Simulation summary

[DFT-PBEsol] L12 PdCu3 (remark: not checked against measurements): electron-phonon coupling strength λ = 0.115, transport lambda from the Eliashberg transport spectral function, 2∫α²_trF(ω)/ω dω = 0.118, logarithmically averaged phonon energy ħω_log = 16.6 meV
[DFT-PBEsol] Mg2Ni3Si Laves phase (remark: not checked against measurements): electron-phonon coupling strength λ = 0.144, λtr (∥ a) = 0.157, transport electron-phonon coupling constant λtr along c = 0.164, logarithmically averaged phonon energy ħω_log = 23.0 meV